DFT results

1. La4IrPdTe2 (P2/m): r2SCAN+rVV10 atomic volume 30 Å³ per atom
2. AsCs$_5$F$_2$O$_4$ (Amm2, no. 38): r2SCAN+rVV10 atomic volume 25 Å³ per atom